DFT results

Q: What does SevenNet-l3i5 (machine-learned potential) give for GaNi3 (Pm-3m)?
A: The longitudinal wave velocity of the polycrystalline aggregate is 5.578 km/s, the speed of sound (shear waves, polycrystal) is 2.751 km/s and the elastic-constant Debye temperature T_D is 408.2 K.

Q: What does PBE give for WTaAl10 (P312)?
A: The cell volume per atom is 15.9 A^3/atom.

Q: What does WC give for MoTiN2 (P-3m1, trigonal) (same cell size and shape as HfMoN2) (remark: doubtful)?
A: The avg. Fermi velocity v_F is 3.163 10⁵ m/s.

Task: estimate the SCAN result for PbTiSr2O6 (P4/mmm, tetragonal).
Answer: calculated bandgap energy 0.71 eV

Q: What does PET-OMat-S (machine-learned potential) give for VErO3 (Pm-3m, cubic)?
A: The longitudinal wave velocity of the polycrystalline aggregate is 5.801 km/s, the speed of sound (shear waves, polycrystal) is 2.737 km/s and the elastic-constant Debye temperature T_D is 404.7 K.

Q: What does r2SCAN+D3(BJ) give for ZnSnO2 (P4mm, tetragonal) (P = 1 GPa)?
A: The D(E) averaged from about 0.4 eV below to about 0.4 eV above E_F is 0.139 states/eV per atom.

Task: estimate the rSCAN result for LaOF (P4/nmm, tetragonal).
Answer: calculated bandgap energy 2.82 eV

Task: estimate the PET-OMAD-S (machine-learned potential) result for CSi9 (I-4m2).
Answer: cell volume per atom 17.8 A^3/atom